CsVSe₂ (No. 15); r²SCAN (remark: without LO-TO splitting); highest-frequency Γ mode without LO–TO splitting: 352 cm^-1
HfVGa (No. 74); GGA-PBEsol (remark: without LO-TO splitting); highest-frequency Γ mode without LO–TO splitting: 340 cm^-1
LuHfNO2 (I212121); MACE-MPA-0 (machine-learned potential) (remark: without LO-TO splitting); highest-frequency Γ mode without LO–TO splitting: 816 cm^-1
CrFeCoSn (No. 216); r²SCAN (remark: doubtful: the cells may be in different spin or electronic states, so their differences needn't come from the stated change; without LO-TO splitting); highest-frequency Γ mode without LO–TO splitting: 243 cm^-1